Computed values

With r2SCAN+D3(BJ), we obtain for monoclinic C₈H₁₉AlCl₂N₂ [P2₁] (remark: doubtful: the cell isn't fully relaxed) a ΔE$_{f}$ of -0.36 eV per atom.
Calculations on the W-Ru compound W$_{2}$Ru [I4/mmm, #139] with hybrid DFT (HSE06) (remark: doubtful: it includes the strain energy of another functional's geometry) yield a ΔE$_{f}$ of 0.27 eV per atom.
Calculations on silver thiogallate [R$\bar{3}$m, #166] with DFT (r2SCAN) yield a ΔE$_{f}$ of -0.48 eV per atom. In the lab, AgGaS2 (I-42d) shows a formation enthalpy of -0.7846 eV/atom (298 K, EMF).
With BEEF-vdW, we obtain for CuSc$_{2}$GeO$_{5}$ [P3m1, #156] (remark: doubtful: it includes the strain energy of another functional's geometry) a ΔE$_{f}$ of -2.12 eV per atom.
With rev-vdW-DF2, we obtain for the Hf-Ti-Sn compound HfTi$_{3}$Sn$_{2}$ [P$\bar{3}$m1, #164] (remark: doubtful: it includes the strain energy of another functional's geometry) a ΔE$_{f}$ of -0.29 eV per atom.
With DFT-PBEsol, we obtain for the Mn-Fe-Ni compound Mn$_{5}$Fe$_{2}$Ni$_{7}$ [P4/mmm, #123] a ΔE$_{f}$ of 0.06 eV per atom.
Calculations on Ti2CoAl3 [Cmmm] with DFT (LDA) (remark: doubtful) yield a ΔE$_{f}$ of -0.40 eV per atom.
With mBEEF, we obtain for TiRu6Si5 [Cmmm] (remark: doubtful: it includes the strain energy of another functional's geometry) a ΔE$_{f}$ of -0.78 eV per atom.
With optPBE-vdW, we obtain for the Mn-Fe-Pd compound MnFe$_{5}$Pd$_{2}$ [I4/mmm, #139] (remark: doubtful: it includes the strain energy of another functional's geometry) a ΔE$_{f}$ of 0.12 eV per atom.
With DFT (LDA), we obtain for ScGeNO2 [Imma] (remark: doubtful: it includes the strain energy of another functional's geometry) a ΔE$_{f}$ of -2.03 eV per atom.
With DFT-PBEsol, we obtain for Ti3IrPt2Si3 [P3m1] a ΔE$_{f}$ of -0.61 eV per atom.
With SevenNet-l3i5 (machine-learned potential), we obtain for Nb3Cu5 [P4/mmm] (remark: doubtful: it relaxed to a cell whose proportions differ from the given one's by over 8%) a ΔE$_{f}$ of 0.13 eV per atom.